DFT results

With r²SCAN, we obtain for rhombohedral CrCo2Ni (R-3m, #166) an enthalpy of formation of 0.11 eV atom⁻¹.

Calculations on rhombohedral Sr3WO6 (tristrontium tungstate) (R-3, #148) with r²SCAN yield an enthalpy of formation of -2.97 eV atom⁻¹.

Calculations on tetragonal Y2Ni4Ga3Si (P-4m2, #115) with r²SCAN yield an enthalpy of formation of -0.65 eV atom⁻¹.

Calculations on Sc6In5Al (Cmmm) with r²SCAN yield an enthalpy of formation of -0.54 eV atom⁻¹.